Crystal  Symmetry  Theory  Remark  Result
cubic TiAgZnAl  #216  HSE03+SOC  -  frequency of the lowest Γ-point optical mode (negative values denote imaginary frequencies) 126.4 cm^-1
monoclinic K6H4IBr  #12  PET-OMat-S (machine-learned potential)  -  E_f -0.68 eV/atom
trigonal In5GaP5As  #156  PET-OMat-S (machine-learned potential)  without LO-TO splitting  maximum zone-center phonon frequency (no LO-TO splitting) 339 cm^-1
trigonal ZnCd5O6  #157  SevenNet-0+D3(BJ) (machine-learned potential)  -  highest Γ-point phonon frequency of the simulation cell 485.8 cm^-1; mixing enthalpy with respect to P63mc ZnO and P63mc CdO 3.224 meV per atom